DFT results

## ZnVAlO₄ [Imma, orthorhombic], ferromagnetic (110) sheets with alternating magnetization
DFT-HSE06 results
largest on-site spin moment: 1.860 μ_B

## TiVO₄ [I4₁md, tetragonal], [100] axis strained uniaxially by +2%
MGGAC results
theoretical band-gap energy: 0.00 eV

## Ba4AgP [P2/m]
PET-OMat-S (machine-learned potential) results
formation enthalpy: -0.46 eV/atom

## Ca₂ScNbO₆ [Fm3̄m, cubic]
G0W0+BSE results
EB of the lowest-lying direct exciton: 0.636 eV
refractive index at 589 nm including excitonic effects: 2.156